First-principles data

At the r2SCAN level, rhombohedral Pt₃InB (R3̄m, No. 166) shows an elastic constant C11 of 342 GPa, an elastic constant C12 of 145 GPa, an elastic constant C13 of 100 GPa, an elastic constant C33 of 119 GPa, an elastic constant C44 of 16.9 GPa and an elastic constant C14 of 1.7 GPa.
At the HSE06 level, monoclinic C₁₅H₁₅BF₄N₂ (P2₁, No. 4) shows a calculated E_g of 3.70 eV.